r²SCAN run on P at the Mo(110)/TaN(0001) coincidence interface with N-terminated WC-type TaN, area per solute 1.05 nm², supercell with 15:14 surface cells, rotation angle 0.4°, in-plane strains in TaN of 1.4% and -0.7% (remark: not checked against measurements; an idealized interface, with no sites tried inside the TaN; the fracture surfaces are metastable) finished: surface segregation energy E_seg^surf relative to substitution in bulk Mo, solute on the Mo fracture surface (negative if bound) = -2.50 eV
r²SCAN run on Ga at the Σ11 (332) symmetric tilt grain boundary about [1-10] in bcc Mo, one segregated atom for every 0.93 nm² of boundary (remark: not checked against measurements) finished: E(solute at its most stable site on either fracture surface) − E(solute on a substitutional site in bulk Mo) = -1.47 eV